Simulation summary

amorphous HfO2 with 6.7 F per nm², C atom (bonded to O and Mo; one of 6 alike) of intact adsorbed Mo(CO)6, coverage 0.84 per nm² | r²SCAN ΔSCF on r²SCAN+rVV10 geometries (remark: its lab check passed, but had no case like this; one small patch, and a learned potential made the glass; the surface is metastable, as it has a lower form) | C 1s binding energy (referenced to the vacuum level of the adsorbate-free surface, calibrated to one measured line) 293.38 eV
β-Si3N4(0001) with 6.0 NH2 and 6.0 NH per nm², C atom (in C8H21N3Ta; bonded to N and 3 C) of the adsorbed product of the step N-Ta(NtBu)(NEt2)2* + NH3 → N-Ta(NtBu)(NH2)(NEt2)* + HNEt2 (earlier: Ta(NtBu)(NEt2)3 binds at N-H and loses NEt2 as HNEt2), coverage 0.67 per nm² | HSE06 ΔSCF on r²SCAN+rVV10 geometries (remark: its lab check passed, but had no case like this; the product may have lower forms) | C 1s binding energy (referenced to the vacuum level of the adsorbate-free surface, calibrated to one measured line) 290.23 eV
α-cristobalite SiO2(101) slab with single (Q3) silanols at a coverage of 4.9 nm⁻², C atom (in C10H26MoN3O; bonded to 3 H and N; one of 2 alike) of the adsorbed product of the step O-Mo(NtBu)2(NMe2)* + H2O → O-Mo(NtBu)(NHtBu)(NMe2)(OH)* (earlier: Mo(NtBu)2(NMe2)2 binds at O-H and loses NMe2 as HNMe2), coverage 0.61 per nm² | PBEsol ΔSCF on r²SCAN+rVV10 geometries (remark: its lab check passed, but had no case like this; the product may have lower forms) | C 1s binding energy (referenced to the vacuum level of the adsorbate-free surface, calibrated to one measured line) 291.10 eV
hydroxylated monoclinic ZrO2(-111), with 4.5 bridging OH per nm², C atom (bonded to 3 H and N; one of 6 alike) of intact adsorbed SiH(NMe2)3, coverage 0.75 per nm² | PBEsol ΔSCF on r²SCAN+rVV10 geometries (remark: its lab check passed, but had no case like this; a bond of the surface opens) | C 1s binding energy (referenced to the vacuum level of the adsorbate-free surface, calibrated to one measured line) 290.49 eV
hydroxylated α-Al2O3(0001), with 5.1 terminal OH and 5.1 bridging OH per nm², C atom (bonded to 3 H and C; 1.8 Å above the adsorbate-free surface's top heavy atom) of intact adsorbed acetylacetone (enol), coverage 0.73 per nm² | HSE06 ΔSCF on r²SCAN+rVV10 geometries (remark: a bond of the surface opens) | C 1s binding energy (referenced to the vacuum level of the adsorbate-free surface, calibrated to one measured line) 291.45 eV